Calculated properties

Formula  System  Theory  Remark  Base-10 logarithm of the equilibrium fractional coverage of the intact adsorbate at 250 °C, without reactions
methylated amorphous SiO2 (a model of SiOCH), with 2.8 Si-CH3 and 1.4 OH per nm²  trimethoxy(phenyl)silane adsorbed, 1.45 nm² cell, gas at 10 Pa  transition-state theory on HSE06-D3(BJ)//r2SCAN+rVV10  not checked against measurements; one patch of a glass that a learned potential made; the slab may have a lower form  -4.1
non-crystalline Si₃N₄ with 4.3 surface NH₂ and 4.3 surface NH per square nanometer  tricarbonyl(trimethylenemethane)ruthenium adsorbed on a full inhibitor layer of butylamine (bound by BuNH2 → C4H11N*; 1.7 per nm²), less one molecule per cell,, 1.16 nm² cell, gas at 10 Pa  transition-state theory on r2SCAN+rVV10  not checked against measurements; one patch of a glass that a learned potential made; the slab has a lower form; with estimated vibrations  -7.4
amorphous HfO₂ surface with an OH density of 6.7 nm⁻²  tetrakis(tert-butoxo)hafnium adsorbed on a full inhibitor layer of acetic acid (bound by AcOH + OH* → C2H3O2* + H2O; 6.7 per nm²), 1.19 nm² cell, gas at 10 Pa  transition-state theory on optB88-vdW//r2SCAN+rVV10  not checked against measurements; crowded by its periodic images; one patch of a glass that a learned potential made; with estimated vibrations  -5.8
clean Mo(110) surface  (diisopropylamino)silane adsorbed on a full inhibitor layer of (dimethylamino)trimethylsilane (bound by SiMe3(NMe2) → SiC5H14N* + ½ H2; 2.0 per nm²), 1.54 nm² cell, gas at 10 Pa  transition-state theory on optB88-vdW//r2SCAN+rVV10  not checked against measurements; its electronic state is in doubt; with estimated vibrations  -9.1